r2SCAN on r2SCAN+rVV10 geometries run on substrate-free film comprising 5 (111) cation planes of the cubic HfO2 crystal (P-43m), at +1.5% biaxial strain, bare, held to its symmetry (remark: not checked against measurements; keeps its phase only while its symmetry is held) finished: surface formation energy (mean of both faces, relative to the equally strained crystal) = 1.37 J m⁻², ΔE vs. unstrained bulk m-phase (P21/c) = 575.0 meV per cation, E_vac(P+ face) − E_vac(P− face) = 0.05 eV
r2SCAN+rVV10 run on vacuum-separated Hf0.5Zr0.5O2 (010) slab containing 6 cation planes and constructed from the non-centrosymmetric orthorhombic structure (space group Pca2_1), polar axis along c, alternating Hf and Zr planes, 1 HCl adsorbed per 27 Å² surface cell on each side (remark: not checked against measurements) finished: surface formation energy (mean of both faces, relative to the crystal and free HCl at 0 K) = 0.86 J m⁻², energy measured from the monoclinic (P21/c) bulk and a reservoir of free HCl at 0 K = 275.3 meV per cation, total energy of the corresponding bulk phase relative to the bulk m-phase (P21/c) = 38.7 meV per cation, total-energy change on adsorption per HCl added to the pristine slab (negative if stabilizing) = -2.230 eV
r2SCAN on r2SCAN+rVV10 geometries run on a free-standing (100) film of 6 cation layers cut from antipolar orthorhombic (Pbca) ZrO2, indexed on a 10.1 × 5.3 × 5.1 Å cell, with 2 × (O replaced by NH) on each face per 27 Å² cell (remark: not checked against measurements) finished: surface formation energy (mean of both faces, relative to the crystal and free NH3 and H2O at 0 K) = 3.02 J m⁻², energy measured from bulk monoclinic (P21/c) and reservoirs of free NH3 and H2O at 0 K = 880.2 meV per cation, total energy of the corresponding bulk phase relative to the bulk m-phase (P21/c) = 39.8 meV per cation, energy per O-to-NH exchange on the clean film by reaction with NH3 and loss of H2O (products minus reactants) = 0.953 eV